Simulation summary

Compound  Space group  Case  Method  Remark  Result
Ta2Au  Fmmm  -  DFT (r2SCAN)  -  density of states within about 0.2 eV of the Fermi level 0.571 states/eV per atom; mean Fermi velocity 5.504 10⁵ m/s
Ti<sub>6</sub>PtGe<sub>2</sub> (10-10)  P-62m  12.4 Å film  GAM  doubtful: it includes the strain energy of another functional's geometry  surface energy 2.44 J/m²